Simulation summary

[r²SCAN] chlorine-terminated silicon (111) surface with one Cl on each topmost atom, recoil ejection of SiCl from the surface, kick along the outward normal to the group SiCl as a whole, which has 3 Si-Si bonds to the surface and whose Si lies 2.06 Å below the highest atom, 1.15 nm² cell at 0 K (remark: this method missed its lab check on differences between elements' cohesive energies): frozen-fragment dissociation energy for loss of neutral SiCl = 6.14 eV
[PBEsol on r2SCAN geometries] Si0.5Ge0.5(100), with OH on each dimer's Si and H on its Ge, on alternate sides of the row, recoil ejection of H from the surface, kick along the outward normal to the H atom, which has 1 H-O bond to the surface and is outermost, 1.22 nm² cell at 0 K (remark: not checked against measurements): energy cost of removing a neutral hydrogen atom with all atomic positions fixed = 4.32 eV
[HSE06 on r2SCAN geometries] rearranged form of α-cristobalite SiO2(101) with NH2, recoil ejection of O from the surface, kick along the outward normal to the O atom, which has 2 O-Si bonds to the surface and lies 2.29 Å below the highest atom, 1.63 nm² cell at 0 K (remark: not checked against measurements): energy cost of removing a neutral oxygen atom with all atomic positions fixed = 9.26 eV